First-principles data

Task: estimate the anisotropic Eliashberg theory in PBEsol result for Li₂Pd₂H₃ [Cmmm].
Answer: anisotropic Eliashberg Tc 3.6 K

Task: estimate the DFT-r2SCAN result for Mg₈Cu₈GaSn₇ [F4̄3m].
Answer: photon-energy span of the optically clear window above the lowest-lying plasmon mode 0.00 eV, width of the photon-energy interval showing hyperbolic behaviour 0.00 eV, chroma 52, lightness index L* 59, a* (CIE 1976 L*a*b*) 47 and color coordinate b* -23

Q: What does r²SCAN+rVV10 give for Mg₄Cu₃ZnGe₄ [P4̄3m]?
A: The smallest principal plasma frequency ħω_p is 6.12 eV, the intermediate principal plasma energy normalized to the largest is 1 and the fraction of incident solar radiation absorbed by a flat surface is 38 %.

Q: What does r²SCAN+rVV10 give for CdIn₂SnAs₄ [I4̄]?
A: The net magnetization is 0.00 μB per atom.